Calculated properties

Within PBEsol on rescaled r²SCAN geometries, cleavage along a (100) plane doped with Se at Mo sites in Mo (space group Im-3m) (1 Se per 4 primitive in-plane unit cells (planar density 2.52 × 10¹⁴ cm⁻²), electrically neutral cell, fracture plane between layers initially 1.58 Å apart) (remark: not checked against measurements; may be of another magnetic state) is found to have an ideal work of separation to form two relaxed surfaces of 5.91 J m-2.

Within r²SCAN on HSE06 geometries, Mo on the Zn site in wurtzite ZnO (space group P6_3mc) (charge +2, spin 1, about C3v symmetry, nucleus: Mo with 5 O at 1.91 to 2.19 Å, part of the defect and with the most spin) (remark: transition-metal guests' couplings missed their lab check; the orbital term is left out, and may be large) is found to have an isotropic ⁹⁵Mo hyperfine coupling a of 83.9 MHz and a molybdenum-95 axial hyperfine coupling b (A∥ = a + 2b) of -14.3 MHz.

Within r²SCAN, Y diffusion via vacancies in zirconium boride ZrB2 (space group P6/mmm) (substitutional on the Zr site, paired with a Zr vacancy, chemical potentials limited by the elemental phases or spontaneous vacancy formation, competing compounds neglected) (remark: this method missed its lab check; may not be converged with the cell's size; diffusion in real samples may be far faster) is found to have a Zr-rich activation energy for diffusion via equilibrium vacancies of 11.35 eV and a B-rich activation energy for diffusion via equilibrium vacancies of 8.15 eV.

Within LAK on r²SCAN geometries, rutile GeO2 (P42/mnm) with Nb/(Nb+Ge) = 2.08% (7.5×10²⁰ cm⁻³) (without spin-orbit coupling, periodic arrangement of neutral dopant atoms, undoped bulk r2SCAN cell dimensions) (remark: not checked against measurements) is found to have an energy shift of the top of the valence band on doping, with the cores of the host atoms lined up of -0.010 eV, a valence-band-edge spectral weight after doping of 99 %, a projection of the VBM state onto Nb of 0.0 %, an exchange splitting of the valence band maximum (minority minus majority spin) of -0.001 eV, a CBM shift upon doping, with host-core alignment of 0.105 eV and a spectral weight P_Km(k) of the conduction band edge state of 96 %.

A Sn substitutional complexed with a Li interstitial in diamond-cubic Ge (space group Fd-3m) (at the measured lattice, charge +1, atom: Li with 9 Ge at 2.53 to 2.88 Å and 1 Sn at 2.89 Å, part of the defect) was studied in r²SCAN ΔSCF (remark: such values missed their lab check, which had only other elements; one k-point can split like atoms by about 0.3 eV), where its ΔE_B(Li 1s) relative to Li_i (q = +1) equals -0.01 eV, its initial-state contribution to the Li 1s core-level shift relative to interstitial Li in charge state +1 equals 0.00 eV and its final-state relaxation contribution to the Li 1s BE shift (reference: Li interstitial at charge +1) equals -0.01 eV.

Within LAK on r²SCAN geometries, a Ga atom (bonded to 5 O; 3.92 Å from the defect) at an O vacancy with one H 2.1 Å away (charge -1; as H on metal; the missing O was bonded to 1 Ga and 2 Zn; the metals nearest to the vacant site are Zn at 1.4 Å, Ga at 1.6 Å, Zn at 2.8 Å, Zn at 3.4 Å and Zn at 3.6 Å) in amorphous InGaZnO4 (remark: such values missed their lab check; a learned potential made the glass; metals trap two of the electrons, and in HSE06 such forms are almost never as stable as charge +1) is found to have a ⁷¹Ga C_Q of 21.1 MHz.

Interstitial C complexed with an O interstitial in 4H-SiC (4H polytype, charge -2, C1 symmetry, local vibrational mode: the 3rd highest of 4 found about its light atoms, mainly a stretch of C-O) was studied in RPBE at r²SCAN's lattice (remark: may lie within the host's longitudinal optical band), where its harmonic vibrational wavenumber equals 994 1/cm.

Within r²SCAN on HSE06 geometries, Os on the Ga site in wurtzite GaN (space group P6_3mc) (+2 charge state, S = 1/2, symmetry close to Cs) is found to have a N↑ − N↓ summed over all Ga atoms of 0.09 electrons, a N↑ − N↓ summed over all N atoms of 0.33 electrons and a N↑ − N↓ summed over all Os atoms of 0.58 electrons.